Computed values

formula & symmetry & case & method & result \\
\hline
Ca4YSe5 & No. 87 & - & DFT (r2SCAN) & density of electronic states g(E) within roughly 0.2 eV on either side of the Fermi level 0.242 states/eV per atom \\
BaPd4Bi2 & No. 136 & Sn-on-Bi substitution (Sn_Bi), sublattice concentration 1/8 & hybrid DFT (HSE06) & density of electronic states g(E) within roughly 0.4 eV on either side of the Fermi level 0.422 states/eV per atom \\
ZrTiPt2Si2 & No. 26 & Zn-on-Pt substitution (Zn_Pt) (next to 2 Pt, 4 Si, 4 Ti and 2 Zr), sublattice concentration 1/8 & DFT (r2SCAN) & length of lattice vector a 3.862 Å; cell length b 7.450 Å; c 6.494 Å; doped-site bond distance d_avg, averaged over the 12 nearest neighbours 2.784 Å; per-atom volume change ΔV/V_0 -0.070 % \\
Bi3SbGa2Te9 & No. 8 & two-dimensional structure, 2 layers thick & hybrid DFT (HSE06) & calculated direct gap E_g,dir 0.920 eV \\
InGaSe2 & C2/m & sheet, 1 layer & HSE06+D3 & ionization potential 6.27 eV \\
ordered MoS1.25Te0.75 & No. 6 & - & rev-vdW-DF2 & calculated largest spacing between adjacent energy levels near the Fermi level 0.593 eV; calculated energy separation between the highest filled and lowest empty states 0.593 eV \\
Hg3S2F2 & No. 199 & neutral F self-interstitial (F_i), 28-atom simulation cell & TM & net magnetic moment of the simulation cell (spin only) 1 μ_B; highest spin moment of any atom 0.342 μ_B \\
Y2SnN & No. 194 & C-on-N substitution (C_N), sublattice concentration 1/8 & DFT (r2SCAN) & density of electronic states g(E) within roughly 0.4 eV on either side of the Fermi level 0.336 states/eV per atom \\
RhAl6Ge2 & P31m & neutral Ge vacancy, 54-atom cell & OFR2 & density of electronic states g(E) within roughly 0.4 eV on either side of the Fermi level 0.254 states/eV per atom \\
MgSc4Ir2Cu & R-3m & neutral Cu-on-Ir antisite, 32-atom cell & DFT (r2SCAN) & density of electronic states g(E) within roughly 0.4 eV on either side of the Fermi level 0.625 states/eV per atom \\
Cs2Li2CdHgSe4 & No. 21 & - & PET-OMAD-S (machine-learned potential) & formation energy per atom -0.99 eV per atom \\
Li2OsCl6 & No. 148 & Ta-on-Os substitution (Ta_Os), sublattice concentration 1/4 & N12-SX & net magnetic moment of the simulation cell (spin only) 5 μ_B; highest spin moment of any atom 1.387 μ_B \\
K3RbCl8F4 & I4/mmm & - & DFT (r2SCAN) & CBM effective mass 0.56 mₑ \\
SrLaGe4 & No. 119 & (100) surface plane, 11.2 Å thick & BEEF-vdW & density of electronic states g(E) within roughly 0.2 eV on either side of the Fermi level 0.500 states/eV per atom \\
AuAgCuIn & P3m1 & (11-20) surface, 7.5 Å film & SOGGA & work function φ 4.31 eV \\
Ga2Al3O8 & No. 12 & (100) surface plane, 13.5 Å thick & r2SCAN+rVV10 & E_surf 1.39 J m-2 \\